First-principles data

PdIn(110) surface in Pm-3m, 6.9 Å film
functional: SevenNet-l3i5 (machine-learned potential)
surface formation energy: 0.55 J/m²

orthorhombic palladium diselenide, neutral selenium on the palladium site (Se_Pd), 24-atom cell, Pd-rich
functional: PET-OMat-S (machine-learned potential)
remark: doubtful: it includes the strain energy of another functional's geometry
formation enthalpy: 2.19 eV